DFT-r2SCAN gives Zr₂Zn₂InGa (P-6m2) an unscreened free-electron (Drude) plasma energy of 3.23 eV, a lowest principal unscreened plasma frequency of 2.42 eV, an energy of the lowest-lying plasmon of 14.86 eV, a solar absorptance of an opaque sample of 48 %, a VLT (10 nm film) of 28 % and a hyperbolic spectral bandwidth Δ(ħω) of 0.00 eV.
DFT-r2SCAN gives Cr₆GaAl (Pm-3) an unscreened free-electron (Drude) plasma energy of 1.93 eV, an energy of the lowest-lying plasmon of 17.64 eV, a solar absorptance of an opaque sample of 50 %, a VLT (10 nm film) of 22 % and an average interband dielectric loss factor ε″ over the 800–2500 nm band of 27.
DFT-r2SCAN predicts that CaLaIr₂Ga (Imm2) has an unscreened free-electron (Drude) plasma energy of 3.67 eV, a lowest principal unscreened plasma frequency of 2.47 eV, an energy of the lowest-lying plasmon of 12.27 eV, a solar absorptance of an opaque sample of 47 %, a VLT (10 nm film) of 33 % and a hyperbolic spectral bandwidth Δ(ħω) of 0.00 eV.
DFT-r2SCAN predicts that Ta₂IrSi₂ (C2/m) has an unscreened free-electron (Drude) plasma energy of 2.64 eV, a lowest principal unscreened plasma frequency of 2.45 eV, an energy of the lowest-lying plasmon of 21.72 eV, a solar absorptance of an opaque sample of 45 %, a VLT (10 nm film) of 20 % and a hyperbolic spectral bandwidth Δ(ħω) of 0.00 eV.